DFT results

At the DFT-PBEsol level, C15 HfZn₂ (Fd-3m, cubic) (remark: doubtful) shows a N(E) within ~0.4 eV of EF of 0.905 states/eV per atom.